Crystal  Space group  Functional  Remark  Result
ZrGaSn2  No. 139  PET-OMAD-S (machine-learned potential)  -  average volume per atom 21 Å^3/atom
V2Ti2S5Se3  No. 6  r2SCAN+D3(BJ)  doubtful: it includes the strain energy of another functional's geometry  E_f -1.2 eV/atom